DFT results

1. anti-K2NiF4-type Ba4As2O: AFQMC on cohesion (with the RPA's size correction) atomisation energy per atom calculated with AFQMC 4.011 eV per atom, relative correlation contribution to the cohesive energy 41 %
2. Mg3V2O8 [Cmce]: r²SCAN, of the electrons alone, at long wavelengths refr. index 1.890, birefringence Δn 0.025
3. Ti2O3 [Fddd], no spin: r2SCAN meta-GGA density 4.53 g cm⁻³, cohesive energy E_c 6.68 eV per atom, electronic DOS g(E_F) 0.561 per eV per atom; vs measured: Ti2O3 (R-3c): cohesive energy = 6.641 eV per atom (heats of formation); Ti2O3 (hexagonal, R-3c): density = 4.6 g/cm³ (theoretical density)
4. TbRhO3(1 0 0) surface [Pnma, #62]: r²SCAN+U surface energy γ 1.9 J/m^2
5. CaInO2Cl [C2/m]: r2SCAN meta-GGA shear modulus μ 22 GPa, modulus of elasticity in tension 58 GPa
6. LaRuSi2 [P21/m]: r2SCAN meta-GGA energy to precipitate solid elemental La 1.83 eV per La atom
7. MnCuGa [Imma, #74]: r2SCAN meta-GGA largest local moment 4.01 Bohr magnetons, magnetisation μ_0M 0.00 T, unsigned degree of spin polarisation at E_F 0.00 %, magnetic energy difference ΔE = E_other − E_FM (lowest-energy other order) -103 meV per magnetic atom
8. Zr5Ir3 [P63/mcm, #193]: r2SCAN meta-GGA enthalpy of formation -0.8 eV per atom